Computed values

[transition-state theory with Eckart tunneling on PW6B95-D3(BJ)//ωB97X-D3(BJ)] insertion reaction SiH(CH3)3 + SiHCl → CH3Si(CH3)2SiH2Cl in the gas phase (remark: the same calculation in ωB97M-V missed its lab check on rates; overstated, as the saddle lies below the reactants; may be far slower at low pressure): log10 of the bimolecular rate constant in cm³/(molecule·s) at 100 °C (high-pressure limit) = -11.4, log10 of the bimolecular rate constant in cm³/(molecule·s) at 200 °C (high-pressure limit) = -12.0, log10 of the bimolecular rate constant in cm³/(molecule·s) at 300 °C (high-pressure limit) = -12.4, log10 of the bimolecular rate constant in cm³/(molecule·s) at 400 °C (high-pressure limit) = -12.6
[binary-encounter-Bethe (BEB) theory on Hartree-Fock orbitals with an ωB97M-V threshold] gaseous RhCl2(OH), name: dichloro(hydroxo)rhodium (remark: not checked against measurements; Hartree-Fock's electronic state may differ from DFT's; a ground state's spin is unsure): electron-impact ionization rate constant (Maxwellian EEDF, T_e = 2 eV) = 2e-16 m³/s, electron-impact ionization rate constant (Maxwellian EEDF, T_e = 3 eV) = 1.9e-15 m³/s, electron-impact ionization rate constant (Maxwellian EEDF, T_e = 5 eV) = 1.4e-14 m³/s, electron-impact ionization rate constant (Maxwellian EEDF, T_e = 10 eV) = 7.7e-14 m³/s
[collision theory for hard spheres 5 Å across] the gas-phase ligand exchange ZnCl2 + Al(CH3)3 → Zn(CH3)Cl + Al(CH3)2Cl (remark: not checked against measurements; no saddle was found, and the real rate may be far lower): log10 of an upper bound on the high-pressure-limit rate coefficient in cm³ molecule⁻¹ s⁻¹ at 100 °C = -9.5, log10 of an upper bound on the high-pressure-limit rate coefficient in cm³ molecule⁻¹ s⁻¹ at 200 °C = -9.4, log10 of an upper bound on the high-pressure-limit rate coefficient in cm³ molecule⁻¹ s⁻¹ at 300 °C = -9.4, log10 of an upper bound on the high-pressure-limit rate coefficient in cm³ molecule⁻¹ s⁻¹ at 400 °C = -9.4
[DFT-PBEsol] o-HfO2 [Pca2_1], diffusion of interstitial K, path: the lowest for long-range travel along one line, charge +1 (remark: not checked against measurements): migration energy barrier = 1.52 eV
[r2SCAN+rVV10] rutile-type TiO2–SnO2 superlattice with (100) interfaces, 1 and 1 cation planes in turn, stress-free, space group Cmm2 (remark: not checked against measurements): average bond length d_av of Sn = 2.051 angstrom, shortest bond distance involving tin = 2.040 angstrom, effective number of neighbours coordinating tin = 6, greatest distance of any Sn atom from its ideal site = 0.00 angstrom, average bond length d_av of Ti = 1.957 angstrom, shortest bond distance involving titanium = 1.893 angstrom
[transition-state theory on optB88-vdW//r2SCAN+rVV10] amorphous SiO2 with 4.1 OH per nm², reaction O-[C6H15Si]* + MoCl5 → O-MoCl4* + [C6H15Si]Cl at a full inhibitor layer of butyl(dimethylamino)dimethylsilane (bound by SiMe2(nBu)(NMe2) + H* → SiC6H15* + C2H7N; 2.1 per nm²), less one molecule per cell,, 1.45 nm² cell, gas at 10 Pa (remark: not checked against measurements; one patch of a glass that a learned potential made; the slab has a lower form; with estimated vibrations): log10(net TOF / s⁻¹) at 250 °C, without competing reactions = -12.6, log10(net TOF / s⁻¹) at 400 °C, without competing reactions = -10.0, log10(net TOF / s⁻¹) at 550 °C, without competing reactions = -8.4
[DFT-r2SCAN] non-crystalline In–Ga–Zn oxide with [In]:[Ga]:[Zn] = 1:3:6, Ga atom (bonded to 4 O; to 5 O without the defect; 3.23 Å from the defect) at interstitial H (charge +1; as a hydroxyl; nearest metals Zn at 2.4 Å, Zn at 2.5 Å, Zn at 2.6 Å, Zn at 2.8 Å and Zn at 2.9 Å) (remark: not checked against measurements; a learned potential made the glass; includes a lasting rearrangement of the glass; without the cell's charged background, about 0.2 eV higher per unit of positive charge; with the core hole its sign may differ): initial-state contribution to the Ga 1s binding energy shift from the average over Ga atoms in the defect-free film = 0.18 eV, initial-state Ga 1s core-level binding energy shift relative to the same atom in the defect-free structure = -0.06 eV
[DFT-r2SCAN] Ru [P63/mmc], under a constant hydrostatic pressure of 4 GPa, in tension along [2-1-10], other stresses relaxed, stress and strain counted from the hydrostatic state: volume change at 13.8% tensile strain = 5.7 %, volume change at 15% tensile strain = 5.8 %
[optB88-vdW//rev-vdW-DF2] reaction NH* + O* → OH* + N* on Cu(111) (remark: the same calculation in rev-vdW-DF2 missed its lab check): activation energy relative to the separately adsorbed reactants = 1.55 eV
[harmonic transition-state theory on rev-vdW-DF2] the reaction Ti(N(CH3)2)Cp(NH)* → Ti(N(CH3)2)(Cp)* + NH* on N/Ti-terminated TiN(100) (remark: this method missed its lab check on barriers): log10 of the forward rate constant in s⁻¹ at 200 °C = -12.2, log10 of the forward rate constant in s⁻¹ at 300 °C = -7.7, log10 of the forward rate constant in s⁻¹ at 400 °C = -4.5, log10 k_b (s⁻¹ per site, unit coverages) at 300 °C = 8.4
[DFT-r2SCAN] amorphous gallium-zinc oxide (1:1 Ga:Zn), O atom (bonded to 2 Ga and 2 Zn; 3.59 Å from the defect) at an O vacancy holding two H (charge +2; as one H on metal and a hydroxyl; the missing O was bonded to 2 Ga and 2 Zn; nearest metals Ga at 1.8 Å, Zn at 2.6 Å, Zn at 2.9 Å, Ga at 3.0 Å and Zn at 3.1 Å) (remark: such values missed their lab check; a learned potential made the glass): ¹⁷O quadrupolar coupling constant C_Q = -3.17 MHz, η (EFG) = 0.47
[DFT-r2SCAN] interstitial H in amorphous Ga-Zn oxide (Ga:Zn = 1:5), charge -1, with H bonded to Zn at 1.69 Å, Zn at 2.01 Å, and 2.61 Å from the nearest O (remark: a learned potential made the glass; this method's wavenumbers just missed their lab check): harmonic ν_max of H = 1312 cm^-1, q_Bader(H) = -0.48 e